- Pt<sub>2</sub>SnPb (space group No. 187): HISS D(E) averaged from about 0.4 eV below to about 0.4 eV above E<sub>F</sub> 0.322 states/eV per atom, frequency of the highest optical mode at Γ in the computed cell 188.5 1/cm